Computed values

CsCl-type CoSi; MACE-MPA-0 (machine-learned potential); ΔE relative to P213 175.7 meV atom⁻¹
alpha-cristobalite SiO2 (P41212, no. 92); SevenNet-l3i5+D3(BJ) (machine-learned potential); ΔE relative to P213 -7.50 meV atom⁻¹
B2 RuSi; MACE-MPA-0 (machine-learned potential); ΔE relative to P213 15.32 meV atom⁻¹
CrSi (Pm-3m); MACE-MPA-0 (machine-learned potential); ΔE relative to P213 230.9 meV atom⁻¹
FeSi (Fm-3m); MACE-MPA-0 (machine-learned potential) (remark: not the ground state); ΔE relative to P213 723.5 meV atom⁻¹
NiSi (Fm-3m, no. 225); r2SCAN meta-GGA (remark: doubtful: it includes the strain energy of another functional's geometry); ΔE relative to P213 477.2 meV atom⁻¹
RuGe (P63/mmc, no. 194); PET-OMat-S (machine-learned potential); ΔE relative to P213 511.5 meV atom⁻¹